{"compound": "V3Se4", "space_group": "No. 12", "system": "isolated Cr impurity", "method": "DFT (r2SCAN)", "remark": "it replaces V; with a chemical potential of -1.92 eV for the replaced atom", "heat of solution from its element [eV]": -1.33}
{"compound": "NiCu7", "space_group": "Fm-3m", "system": "dilute Si solute", "method": "DFT (r2SCAN)", "remark": "it replaces Cu; with a chemical potential of 0.0 eV for the replaced atom", "heat of solution from its element [eV]": -0.76}
{"compound": "orthorhombic MnCoSi", "space_group": "No. 62", "system": "isolated Se impurity", "method": "DFT (r2SCAN)", "remark": "it replaces Si; with a chemical potential of -0.52 eV for the replaced atom", "heat of solution from its element [eV]": 0.83}
{"compound": "ZrSi2-type hafnium digermanide", "system": "isolated V impurity", "method": "DFT (r2SCAN)", "remark": "it replaces Hf; with a chemical potential of -1.44 eV for the replaced atom", "heat of solution from its element [eV]": 0.31}
{"compound": "Sc3GaN", "space_group": "No. 221", "system": "isolated Si impurity", "method": "DFT (r2SCAN)", "remark": "it replaces Ga; with a chemical potential of -2.04 eV for the replaced atom", "heat of solution from its element [eV]": -1.83}
{"compound": "Sc4GeS2", "space_group": "Cmcm", "system": "dilute N solute on S's site", "method": "DFT (r2SCAN)", "remark": "with a chemical potential of -4.25 eV for the replaced atom", "heat of solution from its element [eV]": -3.77}
{"compound": "epsilon-Cu3Sn", "space_group": "No. 59", "system": "isolated Y impurity", "method": "DFT (r2SCAN)", "remark": "it replaces Sn; with a chemical potential of 0.0 eV for the replaced atom", "heat of solution from its element [eV]": -0.38}
{"compound": "NbP (niobium phosphide)", "space_group": "No. 109", "system": "isolated Fe impurity", "method": "DFT (r2SCAN)", "remark": "it replaces Nb; with a chemical potential of -2.11 eV for the replaced atom", "heat of solution from its element [eV]": 0.83}
{"compound": "Ni2Si (dinickel silicide)", "space_group": "No. 62", "system": "isolated Te impurity", "method": "DFT (r2SCAN)", "remark": "it replaces Si; with a chemical potential of -1.27 eV for the replaced atom", "heat of solution from its element [eV]": 1.77}
{"compound": "B13C2", "space_group": "R-3m", "system": "dilute O solute on C's site", "method": "DFT (r2SCAN)", "remark": "with a chemical potential of -0.69 eV for the replaced atom", "heat of solution from its element [eV]": -3.78}
{"compound": "C54 titanium digermanide", "space_group": "No. 70", "system": "isolated S impurity", "method": "DFT (r2SCAN)", "remark": "it replaces Ge; with a chemical potential of 0.0 eV for the replaced atom", "heat of solution from its element [eV]": -0.38}
{"compound": "antiperovskite Sc3InN", "space_group": "Pm-3m", "system": "dilute P solute", "method": "DFT (r2SCAN)", "remark": "it replaces N; with a chemical potential of -4.83 eV for the replaced atom", "heat of solution from its element [eV]": -2.39}
{"compound": "YCuAl", "space_group": "P-62m", "system": "dilute Mn solute", "method": "DFT (r2SCAN)", "remark": "it replaces Al; with a chemical potential of -0.97 eV for the replaced atom", "heat of solution from its element [eV]": 0.08}
{"compound": "beta-tin", "space_group": "No. 141", "system": "isolated Si impurity", "method": "DFT (r2SCAN)", "remark": "it replaces Sn", "heat of solution from its element [eV]": 0.92, "change of volume [Å³ per solute atom]": -11.1, "strongest binding with a neighbouring vacancy [eV]": 0.06}
{"compound": "ErCd3", "space_group": "No. 63", "system": "isolated Ni impurity", "method": "DFT (r2SCAN)", "remark": "it replaces Cd; with a chemical potential of -0.17 eV for the replaced atom", "heat of solution from its element [eV]": 0.48}
{"compound": "VNiP", "space_group": "Pnma", "system": "dilute Si solute", "method": "DFT (r2SCAN)", "remark": "it replaces P; with a chemical potential of -1.81 eV for the replaced atom", "heat of solution from its element [eV]": -1.24}